Simulation summary

[SevenNet-l3i5 (machine-learned potential)] Ge₄TeS₃Se₄, nanosheet: enthalpy of mixing from the two-dimensional end members GeSSe and GeTeSe of the same structure type = -6.293 meV atom⁻¹
[r²SCAN] Ge₂TeSSe₂, nanosheet (remark: doubtful): enthalpy of mixing from the two-dimensional end members GeSSe and GeTeSe of the same structure type = 20.68 meV atom⁻¹